First-principles data

Crystal; Symmetry; Method; ΔE_f [eV per atom]
YAgMo2O8; I-4m2; r²SCAN; -2.29
Cu₂InCl₆; C2/c; r²SCAN+U+rVV10; -0.96
Sc₂MnAl₃; P6₃/mmc; r²SCAN; -0.50
C₄H₂₀MnN₂O₁₀S₂; P-1; r²SCAN+U+rVV10; -0.81
CsAlH₂; Cmcm; r²SCAN; -0.26
La₃Ag₄Au₄; Immm; r²SCAN; -0.55
Ba₂GdCu₅S₆; C2/m; r²SCAN; -1.29
La₇Rh₃; P6₃mc; r²SCAN; -0.57
Ni₅Pt₄; C2/m; r²SCAN; -0.09
ordered Cs₁.₅K₀.₅ZnH₄; P-3m1; r²SCAN; -0.32
Na₂Pu₂O₇; P2₁/m; r²SCAN+U; -2.55
Cs₂TbHoS₄; P-3m1; r²SCAN+rVV10; -2.18
Ti₅CoSb₂; I4/mcm; r²SCAN; -0.47
ordered Rb₀.₂₅Li₀.₇₅PaO₃; Im-3; r²SCAN; -3.31
C₁₂H₁₈Cl₂N₂O₂; P-1; r²SCAN+rVV10; -0.28
BaTi4Te8; R-3m; r²SCAN+rVV10; -0.99
Y₃Ir₄Ge₁₃; Pm-3n; r²SCAN; -0.51
Rb₂CaCuF₆; P4/mmm; r²SCAN; -3.03
Sr2PbCdCl8; P2/m; r²SCAN+rVV10; -2.12
Y2ScHfP4; P2/m; r²SCAN; -1.72
Na8P2S; C2/m; r²SCAN; -0.66
CsTlB₂Cl₈; R-3; r²SCAN+rVV10; -1.43
Ag₃TeSe₂; C2/m; r²SCAN+rVV10; 0.00
Y₇Pd₂S₂; Imm2; r²SCAN; -1.10